Calculated properties

Sr2Cu2S3 (#12), 300 K by r²SCAN -> 50% thermal conductivity accumulation frequency at 100 nm grain size 57 1/cm, 90% thermal conductivity accumulation frequency at 100 nm grain size 114 1/cm
ZnNiP2O7 (P-1), at 300 K by r2SCAN+U -> 50% thermal conductivity accumulation frequency at 100 nm grain size 76 1/cm, 90% thermal conductivity accumulation frequency at 100 nm grain size 236 1/cm
LiScSiO4 (#62), 300 K by r²SCAN -> 50% thermal conductivity accumulation frequency at 100 nm grain size 99 1/cm, 90% thermal conductivity accumulation frequency at 100 nm grain size 275 1/cm
CoTaTe2 (P3m1), at 600 K by r2SCAN+rVV10 -> 50% thermal conductivity accumulation frequency at 100 nm grain size 62 1/cm, 90% thermal conductivity accumulation frequency at 100 nm grain size 98 1/cm
AgCuVO4 (#82), 300 K by r²SCAN -> 50% thermal conductivity accumulation frequency at 100 nm grain size 72 1/cm, 90% thermal conductivity accumulation frequency at 100 nm grain size 236 1/cm
anatase HfO2 (I41/amd), at 300 K by r²SCAN -> 50% thermal conductivity accumulation frequency at 100 nm grain size 99 1/cm, 90% thermal conductivity accumulation frequency at 100 nm grain size 297 1/cm
SrMg5Bi4 (P-3m1), at 300 K by r2SCAN+rVV10 -> 50% thermal conductivity accumulation frequency at 100 nm grain size 44 1/cm, 90% thermal conductivity accumulation frequency at 100 nm grain size 102 1/cm
AgScSnSe4 (#74), 300 K by r2SCAN+rVV10 -> 50% thermal conductivity accumulation frequency at 100 nm grain size 35 1/cm, 90% thermal conductivity accumulation frequency at 100 nm grain size 145 1/cm
Rb4LaCe3S8 (#166), 600 K by r2SCAN+rVV10 -> 50% thermal conductivity accumulation frequency at 100 nm grain size 54 1/cm, 90% thermal conductivity accumulation frequency at 100 nm grain size 110 1/cm
BaCo2(PO4)2 (R-3), at 600 K by r2SCAN+U -> 50% thermal conductivity accumulation frequency at 100 nm grain size 84 1/cm, 90% thermal conductivity accumulation frequency at 100 nm grain size 346 1/cm
ZrRuIrGa (#216), 600 K by r²SCAN -> 50% thermal conductivity accumulation frequency at 100 nm grain size 92 1/cm, 90% thermal conductivity accumulation frequency at 100 nm grain size 174 1/cm
K2Sn2O3 (I213), at 300 K by r²SCAN -> 50% thermal conductivity accumulation frequency at 100 nm grain size 36 1/cm, 90% thermal conductivity accumulation frequency at 100 nm grain size 131 1/cm
Sr4SnSe5 (I4), at 600 K by r2SCAN+rVV10 -> 50% thermal conductivity accumulation frequency at 100 nm grain size 51 1/cm, 90% thermal conductivity accumulation frequency at 100 nm grain size 133 1/cm
MnVP2O7 (#5), 300 K by r2SCAN+U -> 50% thermal conductivity accumulation frequency at 100 nm grain size 137 1/cm, 90% thermal conductivity accumulation frequency at 100 nm grain size 331 1/cm
PtSnS (Pca21), at 600 K by r²SCAN -> 50% thermal conductivity accumulation frequency at 100 nm grain size 64 1/cm, 90% thermal conductivity accumulation frequency at 100 nm grain size 107 1/cm
BaSrMgAs2 (#36), 300 K by r2SCAN+rVV10 -> 50% thermal conductivity accumulation frequency at 100 nm grain size 48 1/cm, 90% thermal conductivity accumulation frequency at 100 nm grain size 113 1/cm
BiCrGeO6 (#102), 300 K by r2SCAN+U -> 50% thermal conductivity accumulation frequency at 100 nm grain size 100 1/cm, 90% thermal conductivity accumulation frequency at 100 nm grain size 241 1/cm
YCu2ScTe4 (#10), 300 K by r2SCAN+rVV10 -> 50% thermal conductivity accumulation frequency at 100 nm grain size 41 1/cm, 90% thermal conductivity accumulation frequency at 100 nm grain size 115 1/cm
Na6BeS4 (#186), 300 K by r²SCAN -> 50% thermal conductivity accumulation frequency at 100 nm grain size 59 1/cm, 90% thermal conductivity accumulation frequency at 100 nm grain size 172 1/cm
LiBaMnO3 (#63), 300 K by r2SCAN+U -> 50% thermal conductivity accumulation frequency at 100 nm grain size 95 1/cm, 90% thermal conductivity accumulation frequency at 100 nm grain size 383 1/cm
Cu2As2Se5 (#12), 300 K by r2SCAN+rVV10 -> 50% thermal conductivity accumulation frequency at 100 nm grain size 40 1/cm, 90% thermal conductivity accumulation frequency at 100 nm grain size 114 1/cm
AlSiO3(OH) phase Egg, 300 K by r²SCAN -> 50% thermal conductivity accumulation frequency at 100 nm grain size 173 1/cm, 90% thermal conductivity accumulation frequency at 100 nm grain size 411 1/cm
ZnScCrS4 (#74), 600 K by r²SCAN -> 50% thermal conductivity accumulation frequency at 100 nm grain size 67 1/cm, 90% thermal conductivity accumulation frequency at 100 nm grain size 178 1/cm
Co(VO)2(PO4)2 (P21/c), at 600 K by r2SCAN+U -> 50% thermal conductivity accumulation frequency at 100 nm grain size 79 1/cm, 90% thermal conductivity accumulation frequency at 100 nm grain size 608 1/cm